Computed values

Q: What does DFT (r2SCAN) give for ordered Mg0.5Zn0.5PbSe2 [P-42m]?
A: The density is 5.428 g/cm³, the mean distance to the nearest neighbour is 2.620 Å, the lattice constant a is 6.138 Å, the lattice constant c is 6.657 Å and the mean distance from the Pb site to its 4 nearest neighbours is 2.947 Å.

Task: estimate the hybrid DFT (HSE06) result for Li3PS4 [I-42m].
Answer: computed band gap 4.0 eV

Q: What does r2SCAN+D3(BJ) give for ZnThBr6 [C2/m] (remark: without LO-TO splitting)?
A: The top optical phonon is 197 cm⁻¹.

Q: What does MACE-MPA-0 (machine-learned potential) give for Ti2CoAl3 [P4/mmm]?
A: The energy of formation is -0.5 eV per atom.